[transition-state theory on r2SCAN+rVV10 (no better than guessing on published processes)] bare NiSi(010), in the setting Pnma, whose b is the shortest axis versus amorphous HfO2 with 6.7 OH per nm², initial uptake of MoO2Cl2 with no inhibitor, 10 Pa precursor partial pressure (remark: this method missed its lab check on sticking probabilities; first steps on ideal surfaces, not a film's selectivity; one patch of a glass that a learned potential made; the slab has a lower form; this approach missed its lab check on selectivity; uptake on NiSi(010) may be too high): log₁₀ of the uptake selectivity ratio, NiSi(010) over HfO₂, at 250 °C = 0.0, log₁₀ of the uptake selectivity ratio, NiSi(010) over HfO₂, at 400 °C = 0.0, log₁₀ of the uptake selectivity ratio, NiSi(010) over HfO₂, at 550 °C = 0.0